formula	space group	lab value	theory	result
CsMnScSe₃ (cesium manganese scandium selenide)	#63	-	r²SCAN+rVV10	ρ 4.65 g/cc; cohesive energy Ec 4.35 eV/atom
LiGdO₂ (lithium gadolinium oxide)	#62	-	DFT (PBE)	ρ 6.19 g/cc; formation energy ΔEcp relative to the most competing phases -6 meV/atom; cohesive energy Ec 5.74 eV/atom
PaNbN₂ (protactinium niobium nitride)	#166	-	DFT (r2SCAN)	ρ 11.57 g/cc; formation energy ΔEcp relative to the most competing phases 149 meV/atom; cohesive energy Ec 7.07 eV/atom; N(EF) 0.58 per eV per atom
LiNi₃O₄ (lithium nickel oxide)	#12	-	r²SCAN+U	ρ 5.81 g/cc; formation energy ΔEcp relative to the most competing phases 7 meV/atom
alpha-Cu(IO₃)₂	-	density 5.275 g/cm³ (α, monoclinic)	r²SCAN+D4	ρ 5.34 g/cc; formation energy ΔEcp relative to the most competing phases -50 meV/atom
TaV₂CAs	#63	-	DFT (r2SCAN)	ρ 9.58 g/cc; formation energy ΔEcp relative to the most competing phases 110 meV/atom; cohesive energy Ec 6.10 eV/atom; N(EF) 0.55 per eV per atom
Cd(VO)₂(PO₄)₂	#14	-	r²SCAN+U	ρ 4.08 g/cc; formation energy ΔEcp relative to the most competing phases -8 meV/atom
La₄Gd₂Pb₂C (lanthanum gadolinium lead carbide)	#139	-	DFT (PBEsol)	ρ 8.70 g/cc; N(EF) 0.96 per eV per atom